When 3C-SiC [F-43m] is calculated with MEAM (force field), the E − E(R3m) is -5.41 meV/atom.